First-principles data

Compound  Symmetry  Method  Remark  Result
CrCaSi2O6  Pbca  r²SCAN+U  -  electrons per atom (filled shells, Cr 3d) 4.4; band centre from the valence band top (filled shells, Cr 3d) -1.31 eV; electrons per atom (filled shells, Si 3p) 0.9; band centre from the valence band top (filled shells, Si 3p) -6.49 eV; electrons per atom (filled shells, O 2p) 5.2; band centre from the valence band top (filled shells, O 2p) -4.74 eV
Cu5Au7Sn  Imm2  DFT (r2SCAN)  -  absorption of a small sphere in water (400 to 700 nm) 19 μm²/μm³; absorption of a small sphere in water (700 to 1350 nm) 2.7 μm²/μm³
NbRu6Ga5  Cmmm  DFT (r2SCAN)  -  volume 13.8 Å³ per atom
PtCu2O5  C2/c  r²SCAN+U  -  electrons per atom (filled shells, Cu 3d) 9.1; band centre from the Fermi level (filled shells, Cu 3d) -4.26 eV; electrons per atom (filled shells, Pt 5d) 7.3; band centre from the Fermi level (filled shells, Pt 5d) -4.66 eV; electrons per atom (filled shells, O 2p) 4.9; band centre from the Fermi level (filled shells, O 2p) -3.74 eV
RbScSe2O7  R-3m  DFT (r2SCAN)  -  elastic constant (C11) 122 GPa; elastic constant (C12) 44.5 GPa; elastic constant (C13) 12.2 GPa; elastic constant (C33) 22.2 GPa; elastic constant (C44) 6.9 GPa; elastic constant (C14) 0.0 GPa
MnTlNa2F8  C2/m  r²SCAN+U  -  formation energy -2.63 eV per atom
CoTa4P  P4/mcc  DFT (r2SCAN)  -  mean Bader basin volume (Ta) 15.7 Å³; mean Bader basin volume (Co) 13.8 Å³; mean Bader basin volume (P) 16.2 Å³
SrGeF  R-3m  DFT (r2SCAN)  -  gap slope with pressure 69.7 meV/GPa; computed gap slope with log volume -4.17 eV; computed least direct gap slope with log volume -4.17 eV; hydrostatic bulk modulus 59.9 GPa
Al2Ir2CoTi2Mg  P-4m2  DFT (r2SCAN)  -  states at Fermi level with spin-orbit coupling 0.43 per eV per atom; cohesive energy with spin-orbit coupling 5.22 eV/atom
Pt3Pd2Ca  P6/mmm  DFT (r2SCAN)  -  states at the Fermi level 0.58 per eV per atom
Al2Au2AgCu2  C2/m  DFT (r2SCAN)  -  elastic constant (C46) 15.1 GPa
MgCoIrGa  F-43m  DFT (r2SCAN)  -  mean spins with what they induce (Co) 0.97 μB
Zn3LaN3  P63/mmc  DFT (r2SCAN)  -  gap slope with pressure 18.7 meV/GPa; computed gap slope with log volume -2.57 eV; computed least direct gap slope with log volume -2.57 eV; hydrostatic bulk modulus 137 GPa
CaMgTe2O6  C2/c  r²SCAN shifted to the HSE06 gap  -  onset of direct absorption at 1 per μm 4.57 eV; computed onset above band gap 0.16 eV; onset of direct absorption at 10 per μm 4.71 eV; direct absorption at 589 nm 0.00 per μm; efficiency of an ideal solar cell 0.5 μm thick by direct absorption 0.0 %
Ca2HgUS6  R3  r²SCAN+rVV10  -  volume 25.6 Å³ per atom
InCa2Ge  P21/m  DFT (r2SCAN)  metallic, and in good metals electrons carry most of the heat  bulk over shear modulus 1.45; longitudinal sound speed 4.53 km/s; transverse sound speed 2.72 km/s; mean sound speed 3.01 km/s; Debye temperature 295 K; minimum lattice thermal conductivity 0.60 W/(m K)
Au2LaBa  Pmn21  DFT (r2SCAN)  -  mean Bader basin volume (Ba) 29.1 Å³; mean Bader basin volume (La) 24.3 Å³; mean Bader basin volume (Au) 34.0 Å³
Au2PtSc  P4mm  DFT (r2SCAN)  -  mean Bader charge (Sc) 1.72 e; mean Bader charge (Pt) -0.85 e; mean Bader charge (Au) -0.43 e
Ga3V4Ta2N3  C2/c  DFT (r2SCAN)  -  sizes of spin moments (with spin-orbit coupling, V) 0.84 μB
Bi3GaO6  P21/c  hybrid DFT (HSE06)  -  computed band gap 3.14 eV
Rb3KO2  C2/m  r²SCAN + spin-orbit coupling  -  r2SCAN gap with the coupling 1.98 eV
Cu2SbSe4  P-42m  DFT (r2SCAN)  -  states at the Fermi level 0.84 per eV per atom
CdNaSe  P-1  r²SCAN+rVV10 shifted to the HSE06 gap  -  refractive index at long wavelengths 2.59; electronic permittivity 6.70; refractive index at 589 nm 3.02; birefringence at long wavelengths 0.224; birefringence at 589 nm 0.575; onset of direct absorption at 1 per μm 2.01 eV
Bi2TiZr2Sc  I4mm  DFT (r2SCAN)  -  plasma frequency 2.30 eV; rms Fermi velocity 2.40 ×10⁵ m/s; resistivity times mean free path 24.7 ×10⁻¹⁶ Ω m²; lowest plasma frequency 1.26 eV; highest plasma frequency 2.67 eV; resistivity times mean free path along best axis 18.6 ×10⁻¹⁶ Ω m²